{"compound": "MgZnO2", "space_group": "Pmc21, No. 26", "system": "Cd-for-Mg substitution, atomically ordered alloy", "method": "HSE06 hybrid DFT", "nearest-neighbour distance d_NN of Cd (neighbour: O), charge 0 [Å]": 2.15, "displacement of Cd from the lattice site in charge state 0 [Å]": 0.01}
{"compound": "tetragonal ZrO2", "system": "Cd-for-Zr substitution", "method": "r2SCAN meta-GGA", "nearest-neighbour distance d_NN of Cd (neighbour: O), charge 0 [Å]": 2.20, "displacement of Cd from the lattice site in charge state 0 [Å]": 0.11}
{"compound": "zircon-type HfSiO4", "system": "Cd-for-Hf substitution", "method": "HSE06 hybrid DFT", "remark": "this charge state isn't settled", "nearest-neighbour distance d_NN of Cd (neighbour: O), charge +2 [Å]": 2.05, "displacement of Cd from the lattice site in charge state +2 [Å]": 0.35, "nearest-neighbour distance d_NN of Cd (neighbour: O), charge 0 [Å]": 2.14, "displacement of Cd from the lattice site in charge state 0 [Å]": 0.24, "nearest-neighbour distance d_NN of Cd (neighbour: O), charge -2 [Å]": 2.21, "displacement of Cd from the lattice site in charge state -2 [Å]": 0.00}